DFT results

With DD-r2SCANH with spin-orbit coupling, we obtain for ZnInAsTe (space group R3m, rhombohedral) an excess of the least direct gap over the band gap by DD-r2SCANH of 0.00 eV. Calculations on MgAl2O4 spinel with DD-r2SCANH yield an excess of the least direct gap over the band gap by DD-r2SCANH of 0.01 eV. With DD-r2SCANH with spin-orbit coupling, we obtain for Te2O5 (space group P2_1, monoclinic) an excess of the least direct gap over the band gap by DD-r2SCANH of 0.22 eV. With DD-r2SCANH with spin-orbit coupling, we obtain for La3YTi4O14 (space group R-3m, rhombohedral) an excess of the least direct gap over the band gap by DD-r2SCANH of 0.00 eV. Calculations on ordered InAs0.25P0.75 (space group P-43m, cubic) with DD-r2SCANH with spin-orbit coupling yield an excess of the least direct gap over the band gap by DD-r2SCANH of 0.00 eV.